Computed values

At the r2SCAN level, an Au5Pt4(110) slab (No. 139) (18.1 Å thin film) shows a work function Φ of 5.65 eV.
At the HSE06 level, a NbTaHf2Ge2(001) slab (No. 71) (22.0 Å thin film) shows a calculated band gap E_g of 0.00 eV.
According to PBEsol, a (100)-oriented slab of CuIr2Nb (approximately 8 Å in thickness, {110}-oriented in the parent tetragonal frame, silver in place of the outermost copper) has a work function Φ of 4.73 eV.
At the PBEsol level, a VAgSrTe3(100) slab (No. 11) (7.6 Å thin film) shows a magnetization M of 0.33 μB/atom.
At the PBEsol level, Ba4PBr5 (Immm) shows a formation energy of -2.06 eV/atom.
According to PBEsol, cadmium substituting for indium (CdIn) (next to 2 Hg and 4 Te) in HgIn2Te2 (No. 2) (substituted fraction x = 1/12) has a substitution energy of 0.05 eV.
According to r²SCAN+D3(BJ), tin substituting for antimony (SnSb) (site 2 of 5) in BiSb5S2Te7 (No. 1) (substituted fraction x = 1/10) has a substitution energy of -0.19 eV.
According to HSE12s, mercury substituting for gallium (HgGa) (next to 8 Ga and 4 La) in Ga6ScLa (No. 123) (substituted fraction x = 1/24) has an average DOS within approximately ±0.4 eV of the Fermi level of 0.373 states/eV per atom.